rhombohedral Ge₂Sc₂Te₅ (R3m)
functional: rev-vdW-DF2
calculated E_gap: 0.0 eV